When ZrO<sub>2</sub> (space group P4<sub>2</sub>/nmc) is calculated with DFT-LDA, the calculated E<sub>g</sub>^dir is 4.038 eV. Experiment gives ZrO2 (tetragonal, P42/nmc) a smallest direct gap of 5.87 eV (film, nanostructure, 5 nm layers in Al2O3 nanolaminate, Al2O3 absorption subtracted, optical transmission and reflection).

We ran r2SCANh on Li2ClF (space group P4/mmm) and found that its calculated E<sub>g</sub>^dir is 8.114 eV.